We ran HSE06 hybrid DFT on RbPbP [P63mc] (on the lattice of RbPbAs) and found that its nearest-neighbor distance averaged over all atoms is 2.975 Å and its mean P-site bond distance (CN = 3) is 2.794 Å.

We ran r2SCAN meta-GGA on SnTa4C2As [P-6m2, No. 187] (+2.4% biaxial strain in the (0001) plane, other dimensions held) and found that its nearest-neighbor distance averaged over all atoms is 2.388 Å, its shortest As–X distance (X in the first shell) is 2.688 Å and its maximum first-shell bond length around arsenic is 2.688 Å.

We ran r2SCAN meta-GGA on NbNaCs2OBr5 [I4mm, No. 107] and found that its nearest-neighbor distance averaged over all atoms is 2.679 Å, its lattice parameter a is 7.930 Å, its unit-cell edge length c is 9.912 Å and its first-shell ⟨d⟩ at the Br site is 2.739 Å.

We ran GGA-PBEsol on Cu5Co7 intermetallic [P3m1, No. 156] (on the lattice of Rh5Co7) and found that its nearest-neighbor distance averaged over all atoms is 2.513 Å and its mean Cu-site bond distance (CN = 12) is 2.588 Å.

When Re7Fe intermetallic [Fm-3m, No. 225] (on the lattice of Mn7Fe) is calculated with GGA-PBEsol, the nearest-neighbor distance averaged over all atoms is 2.441 Å and the mean Re-site bond distance (CN = 12) is 2.441 Å.

We ran HSE06 hybrid DFT on In5Ga3P4As4 [Cm] (+1.5% biaxial strain in the (010) plane, other dimensions held) and found that its nearest-neighbor distance averaged over all atoms is 2.498 Å, its shortest Ga–X distance (X in the first shell) is 2.414 Å and its maximum first-shell bond length around gallium is 2.534 Å.

When B1 NbC (+2.25% shear strain between [110] and [001]) is calculated with r2SCAN meta-GGA, the nearest-neighbor distance averaged over all atoms is 2.241 Å, the shortest C–X distance (X in the first shell) is 2.241 Å and the maximum first-shell bond length around carbon is 2.241 Å.

When Ti2AuAl intermetallic [I4/mmm, No. 139] (on the lattice of Hf2AuAl) is calculated with r2SCAN meta-GGA, the nearest-neighbor distance averaged over all atoms is 2.963 Å and the mean Ti-site bond distance (CN = 12) is 2.975 Å.

We ran r2SCAN meta-GGA on the scandium hafnium nitride Sc5HfN6 [C2/m, No. 12] (-1.5% uniaxial strain along [100], other dimensions held) and found that its nearest-neighbor distance averaged over all atoms is 2.220 Å, its shortest Hf–X distance (X in the first shell) is 2.201 Å and its maximum first-shell bond length around hafnium is 2.216 Å.

We ran r2SCAN meta-GGA on Heusler SnCuNi2 (+1.5% shear strain between [110] and [001]) and found that its nearest-neighbor distance averaged over all atoms is 2.541 Å, its shortest Ni–X distance (X in the first shell) is 2.538 Å and its maximum first-shell bond length around nickel is 2.586 Å.

We ran r2SCAN meta-GGA on the lanthanum scandium silicide LaSc2Si4 [Immm, No. 71] (-1.5% biaxial strain in the (001) plane, other dimensions held) and found that its nearest-neighbor distance averaged over all atoms is 2.571 Å, its shortest Sc–X distance (X in the first shell) is 2.718 Å and its maximum first-shell bond length around scandium is 2.849 Å.

When the sodium barium tantalum oxide NaBa4Ta3O12 [Im-3m, No. 229] (+4.5% shear strain between [110] and [001]) is calculated with HSE06 hybrid DFT, the nearest-neighbor distance averaged over all atoms is 2.158 Å, the shortest O–X distance (X in the first shell) is 1.887 Å and the maximum first-shell bond length around oxygen is 2.070 Å.